Calculated properties

At the r2SCAN+rVV10 level, interstitial Ru (Ru_i) in 2H-molybdenum ditelluride (remark: the spin is unsure; a lower state may be missing) shows a number of unpaired spins in charge state +1 of 1, a number of unpaired spins in charge state -1 of 1, a number of unpaired spins in charge state -2 of 0.0, a local magnetic moment on the Ru atom in charge state +1, within its PAW sphere of 0.58 μB and a local magnetic moment on the Ru atom in charge state -1, within its PAW sphere of 0.10 μB.
According to r2SCAN+rVV10, a Rh-for-Ge substitution (RhGe) in ordered GeSe0.75S0.25 (P-1) (ordered alloy, Wyckoff position 2i with 1 S and 2 Se neighbors at an average distance of 2.53 Å) (remark: the spin is unsure) has a number of unpaired spins in charge state +1 of 0.0, a number of unpaired spins in charge state -2 of 1, a number of unpaired spins in charge state -3 of 0.0 and a local magnetic moment on the Rh atom in charge state -2, within its PAW sphere of 0.33 μB.
According to harmonic transition-state theory on optB88-vdW//rev-vdW-DF2, the Ir(100) surface reaction Ir(cyclo[CH2CH2CHCHCH2CHCHCH])(MeCp)* → Ir(MeCp)* + cyclo[CH2CH2CHCHCH2CHCHCH]* (remark: the same calculation in rev-vdW-DF2 missed its lab check on barriers; close to its periodic image, so may depend on the cell's size; DFT didn't follow the whole path) has a log10 of the site-normalized backward rate constant in s⁻¹ at unit coverages, 300 °C of -5.5.
According to HISS, the vacancy-C pair (VO–CO) in low quartz (silica) (spin-polarized, total moment 2 μB at charge state 0 and 1 μB at charge state -1) (remark: the spin is unsure; such values missed their lab check) has an Eem for electron capture at q = 0 (vertical, if radiative) of 2.53 eV, a Franck-Condon photoionization energy for electron release from charge -1 of 5.00 eV, a vertical emission energy for radiative capture of a hole by the defect in charge state -1 of 3.97 eV and a vertical photoionisation energy for hole release from charge state 0 of 6.44 eV.